When an O atom (bonded to 2 In and 2 Zn; 3.19 Å from the defect) at an O vacancy holding one H (charge -1; as H on metal; the missing O was bonded to 2 In and 2 Zn; nearest metals Zn at 2.1 Å, In at 2.2 Å, In at 2.3 Å, Zn at 2.3 Å and Ga at 3.4 Å) in low-density a-InGaZnO4 model with ρ = 5.24 g·cm⁻³ is calculated with HSE06 on r2SCAN geometries (remark: such values missed their lab check; a learned potential made the glass; it may ionize in a larger cell; metals trap two of the electrons, and in HSE06 such forms are almost never as stable as charge +1; the sign means little, as η is near 1), the ¹⁷O QCC (C_Q) is -2.05 MHz.